Cd7HgS6Te2 (P3m1), neutral Cd vacancy (site 4 of 7), 48-atom cell by PBEsol => computed gap between filled and empty levels 0.000 eV
monoclinic Ga₅Al₃As₂Sb₆ (No. 6), Se-on-As substitution (SeAs) (next to 2 Al and 2 Ga), 1 in 4 by PBEsol+D3(BJ) => computed gap between filled and empty levels 0.000 eV
wolframite-type InVO4 (P2/c), H substituting for O (4-fold site), 1 in 32 by r²SCAN => computed gap between filled and empty levels 0.364 eV
pyrite-type PdN2 (Pa-3), S substituting for N, 1 in 32 by HSE06 => computed gap between filled and empty levels 0.000 eV
BiSb5Se3Te6 (P3m1), neutral Bi-on-Se antisite (next to 6 Sb), 45-atom cell by HSE06+D3(BJ) => computed gap between filled and empty levels 0.000 eV
cubic Rb₂NaCrCl₆ (No. 225), vanadium-on-Cr substitution, 1 in 4 by r²SCAN => computed gap between filled and empty levels 0.000 eV
trigonal LiRuF₆ (No. 149), neutral interstitial Xe atom (Xeᵢ), 24-atom cell by M11 => computed gap between filled and empty levels 7.678 eV, net spin moment of the cell 7 μB, largest spin moment on one atom 2.512 μB
kesterite CZTSe (No. 82), Ge-on-Sn substitution (GeSn), 1 in 4 by r2SCANh => computed gap between filled and empty levels 0.692 eV
tetragonal Mg₂CdZnTe₄ (No. 121), Sb-on-Cd substitution (SbCd), 1 in 4 by HSE06 => computed gap between filled and empty levels 0.000 eV
trigonal In₆Ga₁₂As₃Bi₂Sb₁₃ (No. 157), middle pair by TPSS => computed gap between filled and empty levels 0.000 eV
tetragonal LiAgCl₂ (No. 115), S-on-Cl substitution (SCl), 1 in 16 by r2SCAN0 => computed gap between filled and empty levels 2.721 eV, net spin moment of the cell 1 μB, largest spin moment on one atom 0.506 μB
monoclinic ZnSi₃O₇ (No. 9), neutral Zn vacancy (VZn), 44-atom cell by DD-r2SCANH => computed gap between filled and empty levels 0.000 eV, net spin moment of the cell 2 μB, largest spin moment on one atom 0.744 μB